First-principles data

When the (11-20) surface of ordered GaP0.5Sb0.5 in #156 (6.1 Å slab) is calculated with r2SCAN meta-GGA, the mean nearest-neighbor separation is 2.442 Å, the z_max − z_min of the slab's atomic positions is 4.883 Å and the minimum distance between any two atoms is 2.295 Å.
When a Mo atom occupying a Cr lattice site in ordered Hf0.5Zr0.5Cr2 in #216 (substituted fraction x = 1/16) is calculated with DFT (PBEsol), the mean density of states in a window of roughly ±0.4 eV centred on EF is 0.784 states/eV per atom.
When the (11-20) surface of Hf2Ta2CN3 in #164 (4.6 Å slab) is calculated with HSE06 hybrid DFT (remark: doubtful: it includes the strain energy of another functional's geometry), the E_surf is 2.86 J/m^2.
We ran DD-r2SCANH on K2InBiCl6 in #146 and found that its calculated widest band gap in the vicinity of the Fermi level is 4.352 eV and its calculated energy gap between occupied and unoccupied states is 4.352 eV.
We ran r2SCAN meta-GGA on the (100) surface of Au3Ag7 in C2/m (7.9 Å film) and found that its E_surf is 1.09 J/m^2.
We ran r2SCAN+SOC on the (110) surface of Ba8CuGa2 in C2/m (10.8 Å film) and found that its calculated bandgap is 0.00 eV.
We ran DFT (PBEsol) on a Hg atom occupying a Ga lattice site (site 2 of 3) in Ag3Ga2AlSe6 in #82 (substituted fraction x = 1/4) (remark: doubtful) and found that its M_tot per cell is 0.220 μB and its maximum spin magnetic moment on a single atom is 0.021 μB.
We ran rSCAN on GeBiSbTe4 in #11 (remark: doubtful: it includes the strain energy of another functional's geometry) and found that its enthalpy of formation is -0.14 eV per atom.
When CdZn2Te3 in #44 is calculated with DFT (PBEsol), the atomic volume is 29.8 Å³ per atom.
We ran DFT (PBEsol) on the (100) surface of CdHg2STe2 in #44 (8.9 Å slab) and found that its ionisation energy is 5.09 eV.
When Co substituting for Bi in SrBi2O6 in P-31m (1 in 6) is calculated with r2SCAN meta-GGA, the M_tot per cell is 2 μB and the maximum spin magnetic moment on a single atom is 1.365 μB.
When the (100) surface of Cd4MnS4Se in I-4 (18.3 Å film) is calculated with DFT (PBEsol), the maximum spin magnetic moment on a single atom is 4.135 μB.
When the (010) surface of IrAsTe in Pca21 (6.2 Å film) is calculated with r2SCAN+D3(BJ), the conduction band minimum below the vacuum level is 4.34 eV.
When PtCu4 in #87 is calculated with r2SCAN meta-GGA, the a is 5.771 Å, the length of lattice vector c is 3.701 Å, the volumetric mass density is 12.10 g/cc, the mean nearest-neighbor separation is 2.538 Å and the minimum distance between any two atoms is 2.525 Å.
When ZrPd3 in #139 is calculated with DFT-LDA, the mean density of states in a window of roughly ±0.2 eV centred on EF is 0.390 states/eV per atom and the Fermi velocity averaged over the Fermi surface is 4.781 10⁵ m/s.
When the (10-10) surface of CaAu2In in P63/mmc (12.2 Å film) is calculated with optB88-vdW, the mean density of states in a window of roughly ±0.2 eV centred on EF is 0.508 states/eV per atom.
We ran vdW-DF-C09 on a neutral interstitial H atom in IrPd3Ni4Si8 in #8 (cell size N_atoms = 32) and found that its mean density of states in a window of roughly ±0.4 eV centred on EF is 0.298 states/eV per atom.
When the (100) surface of YRh2Sn in #139 (8.9 Å slab) is calculated with r2SCAN meta-GGA, the WF is 3.58 eV.
When a neutral Pd-site vacancy (next to 6 Cu and 6 Pd) in Pd7Cu2 in #162 (Pd-rich environment, 27 atoms per supercell) is calculated with r2SCAN meta-GGA, the formation energy E_f is 1.37 eV.
When PtAu in #123 is calculated with DFT (PBEsol), the compression modulus is 228 GPa.
We ran r2SCAN meta-GGA on a Zr atom occupying a Ti lattice site in Heusler TiCo2Al (substituted fraction x = 1/8) and found that its substitutional energy is 0.63 eV.
We ran r2SCAN meta-GGA on As substituting for Ge (site 3 of 5) in Ge5Si2C in Pm (1 in 20) and found that its a is 6.533 Å, its b is 3.848 Å, its length of lattice vector c is 6.558 Å, its average bond length at the dopant site (4 nearest neighbors) is 2.530 Å and its relative change in volume per atom is 1.079 %.
When a neutral Te-site vacancy in ordered KNa0.5Li0.5Te in #115 (cell size N_atoms = 24) is calculated with r2SCAN meta-GGA, the mean outward displacement of first-shell atoms from the defect site is -0.095 Å and the max. displacement of host atoms is 0.415 Å.
We ran DFT (PBEsol) on a Cl atom occupying an O lattice site in Ba2RuInO6 in #225 (substituted fraction x = 1/18) (remark: not the ground state) and found that its M_tot per cell is 8 μB and its maximum spin magnetic moment on a single atom is 1.504 μB.
We ran DFT (PBEsol) on the (001) surface of Na2AgCl3 in #71 (11.7 Å slab) and found that its calculated Eg^dir is 2.564 eV.
When ordered PdSe1.5S0.5 in #164 is calculated with HSE03 (remark: doubtful: it includes the strain energy of another functional's geometry), the ΔE_mix vs. P-3m1 PdSe2 and P-3m1 PdS2 is 2.273 meV/atom.
We ran HSE06 hybrid DFT on GdNi4As2 in #136 and found that its mean density of states in a window of roughly ±0.4 eV centred on EF is 0.448 states/eV per atom, its spin polarization near the Fermi level is -24.63 % and its maximum spin magnetic moment on a single atom is 7.087 μB.
When the (001) surface of RhAg8 in I4/mmm (8.1 Å film) is calculated with r2SCAN+SOC, the WF is 4.38 eV.
When TlNi3O6 in #12 is calculated with DFT (PBEsol), the mean density of states in a window of roughly ±0.2 eV centred on EF is 0.708 states/eV per atom, the Voigt–Reuss–Hill shear modulus is 30.08 GPa, the E_VRH is 77.97 GPa, the Poisson's ratio from the Hill-averaged bulk and shear moduli is 0.296, the longitudinal wave speed cL in a polycrystal is 4.136 km/s and the S-wave velocity of the polycrystalline material is 2.226 km/s.
We ran MACE-MPA-0 (machine-learned potential) on Cs2SrZn2S4 in C2/m and found that its atomic volume is 29.0 Å³ per atom.
We ran r2SCAN meta-GGA on Re substituting for Ge in Ge2N2O in Cmc21 (12.5% Re) and found that its M_tot per cell is 1 μB and its maximum spin magnetic moment on a single atom is 0.448 μB.
We ran r2SCAN meta-GGA on ordered ZnS0.5Se0.25Te0.25 in #156 and found that its a is 3.985 Å and its length of lattice vector c is 26.18 Å.